crystal, system, method, remark, binding energy (positive if bound) relative to 2 separate atoms of interstitial F 1.8 Å into the amorphous HfO2 (Fermi level at the VBM of monolayer WSe2) [eV], binding energy (positive if bound) relative to 2 separate atoms of interstitial F 1.8 Å into the amorphous HfO2 (Fermi level at mid-gap of monolayer WSe2) [eV], binding energy (positive if bound) relative to 2 separate atoms of interstitial F 1.8 Å into the amorphous HfO2 (Fermi level at the CBM of monolayer WSe2) [eV]
a Se vacancy with added 2 F near the interface of amorphous HfO2 on monolayer WSe2, 1.6 Å into the monolayer WSe2 from interface 1, HSE06+D3(BJ), one site in one model; not checked against measurements, 2.22, 0.48, -1.06